First-principles data

- Sn3Se3S, two-dimensional (2D) nanosheet: N12-SX ionization potential 5.0 eV
- β-Mn3Al9Si, Zn at the Al position (13-fold site), 1 in every 18 substituted: DFT-r2SCAN (remark: doubtful: the moment doesn't fit the electron count, so bands are partly filled on this k-mesh) calculated gap between filled and empty levels 0.000 eV
- La2Cl5At (Pm, #6), neutral missing Cl atom (site 5 of 5), 32 atoms per supercell: r²SCAN+D3(BJ)-ATM net spin moment of the cell 1 μB, largest spin moment on one atom 0.167 μB
- Ta6Nb (R-3), (11-20) surface, 12.3 Å film: r²SCAN+SOC calculated band gap 0.0 eV
- Nb2Sn2TeS5Se2 (Cm): PET-OMat-S (machine-learned potential) (remark: doubtful: it includes the strain energy of another functional's geometry) formation energy -0.5 eV/atom
- Nb3In (Pm-3n), Au substituting for Nb, 1 in 24: DFT (LDA) density of states within about 0.4 eV of the Fermi level 1.109 states/eV per atom
- Ta3NbZn4 (I4mm): HSE03 volume 17 Å³/atom
- nickel germanate (Fd-3m, #227), Cr at the Ni position, 1 in every 8 substituted: OFR2 (remark: doubtful: it includes the strain energy of another functional's geometry) substitution energy -1.4 eV
- AgHg2AlS4 (I-42m, #121), Zn at the Ag position, 1 in every 5 substituted: DFT-HSE06 calculated widest gap near the Fermi level 1.494 eV, calculated gap between filled and empty levels 0.000 eV
- LaPdAg2In4(10-10) (R-3m, #166), 4.0 Å thick film: r²SCAN+SOC density of states within about 0.2 eV of the Fermi level 0.789 states/eV per atom
- MgZrZn2(110) (Fm-3m, #225), 16.1 Å thick film: GAM calculated band gap 0.0 eV
- TiSnPtS6 (Cm, #8), two-dimensional (2D) nanosheet, 1L: DFT-HSE06 (remark: doubtful) electron effective mass 0.64 m_e
- W2S3Te, Se substituting for S (site 2 of 3) in a sheet, 4.17% Se: DFT-PBEsol calculated widest gap near the Fermi level 1.623 eV, calculated gap between filled and empty levels 1.623 eV
- kyanite (Al2SiO5) (P-1), Mn substituting for Al (site 4 of 4), 1 in 8: DFT-r2SCAN (remark: doubtful) calculated widest gap near the Fermi level 1.391 eV [lab value: undoped Al2SiO5 (kyanite, P-1): band gap = 9.4 eV (300 K, normal-incidence specular reflectance)]
- TaOCl2Br (C2/m), Te substituting for Cl (2-fold site), 1 in 12: PBEsol+SOC net spin moment of the cell 0.938 μB, largest spin moment on one atom 0.421 μB, largest orbital moment on one atom, in size 0.014 μB
- CaCo3Ga2 (P6/mmm, #191), Ti at the Ca position, 1 in every 6 substituted: PET-OMat-S (machine-learned potential) substitution energy 0.5 eV
- silver lanthanum molybdate (I-4, #82), W at the Mo position (site 1 of 2), 10% W substitution: DFT-HSE06 lattice constant a 5.394 Å, lattice constant c 11.69 Å, mean distance from the doped site to its 4 nearest neighbours 1.778 Å, change in volume per atom 0.093 %
- Ni2Al3 (I4/mmm, #139): DFT-r2SCAN density of states within about 0.4 eV of the Fermi level 0.257 states/eV per atom
- LaCrOSe2(010) (C2/m, #12), 3.9 Å thick film: DFT-HSE06 magnetic moment 0.6 μB/atom
- Sc2PdCu (P4/mmm, #123), neutral Sc on the Cu site, 32-atom cell, chemical potentials of the pure elements: r²SCAN+SOC formation energy 1.6 eV
- Ca6Zn5Ga (C2/m): DFT-r2SCAN density of states within about 0.4 eV of the Fermi level 0.562 states/eV per atom
- HfMoSi (P-62m): HSEsol calculated band gap 0.0 eV
- BaSr2Zn(110) (P4mm, #99), 11.4 Å thick film: PET-OMAD-S (machine-learned potential) surface energy 0.3 J/m2
- ScHf3Te8 (C2/m, #12), neutral interstitial N, 24 atoms per supercell: r²SCAN+rVV10 density of states within about 0.4 eV of the Fermi level 0.357 states/eV per atom